| Formula | Space group | System | Theory | Result |
|---|---|---|---|---|
| AsS2 | No. 4 | substitutional Cl on the S site, Wyckoff 2a (0.32, 0.51, 0.44), at the chemical potential limit that most favors the defect | r2SCAN+rVV10 with HSE06 band edges | energy of defect formation with the Fermi level at the gap centre 0.99 eV |
| IrVSi(001) surface | No. 62 | V-terminated, with Si beneath | r²SCAN | mean in-plane tensile surface stress 0.4 N/m |